Calculated properties

Q: What does r2SCAN give for Zr3Te in I-4?
A: The calculated density is 7.25 g cm⁻³, the formation energy ΔE_cp relative to the most competing phases is -20 meV atom⁻¹, the crystal binding energy relative to isolated atoms is 5.41 eV atom⁻¹ and the total density of states (TDOS) at E_F is 0.70 per eV per atom.

Q: What does r2SCAN give for PbHgF6 in R-3?
A: The formation energy from the elements is -1.90 eV atom⁻¹.

Task: estimate the r2SCAN+rVV10 result for Pb2CdCl2F4 in I4/mmm.
Answer: calculated density 7.08 g cm⁻³, formation energy ΔE_cp relative to the most competing phases 12 meV atom⁻¹ and crystal binding energy relative to isolated atoms 3.75 eV atom⁻¹

Q: What does r2SCAN give for YTiO2N in Cc?
A: The average volume per atom is 11.7 Å^3/atom.

Q: What does PBE give for Th3Sn in Pm-3n?
A: The magnetization M is 0.00 μ_B/atom.

Q: What does r2SCAN+rVV10 give for a neutral missing S atom (VS) in HfSnS4 in P-3m1 (S-rich)?
A: The formation enthalpy is 2.26 eV.

Task: estimate the PBE result for C1b MgAgAs.
Answer: formation energy from the elements -0.32 eV atom⁻¹

Q: What does r2SCAN+rVV10 give for Ag3I2Cl in Cmcm?
A: The magnetization M is 0.00 μ_B/atom.

Task: estimate the r2SCAN result for RhGeAs in P21/c.
Answer: magnetization M 0.00 μ_B/atom

Q: What does HSE06 give for Cs3AlS3 in C2/m?
A: The calculated energy gap is 3.75 eV.

Q: What does r2SCAN+rVV10 give for cubic perovskite CsCaF3 in Pm-3m (no spin)?
A: The calculated density is 4.22 g cm⁻³ and the crystal binding energy relative to isolated atoms is 4.92 eV atom⁻¹.

Task: estimate the r2SCAN result for zircon-type scandium vanadate.
Answer: electron self-trapping energy 0.17 eV and electron polaron level below the CBM 1.05 eV

Task: estimate the DD-r2SCANH with spin-orbit coupling result for LuBi3(AsO4)4 in P-4m2.
Answer: calculated energy gap 5.04 eV

Task: estimate the DD-r2SCANH with spin-orbit coupling result for LaLuO2Br2 in Pmma.
Answer: DD-r²SCANH E_g(min. direct) − E_g(fundamental) 0.00 eV

Task: estimate the r2SCAN result for ordered K0.5Na0.5ScO2 in R-3m.
Answer: magnetization M 0.00 μ_B/atom

Task: estimate the LDA result for Pr2FeAl4Si2 in I4/mmm.
Answer: calculated density 4.99 g cm⁻³ and total density of states (TDOS) at E_F 0.61 per eV per atom